tetragonal Au₃Hg₂In₃Se₈ in P-4 / DFT-HSE06 / calculated band gap 0.0 eV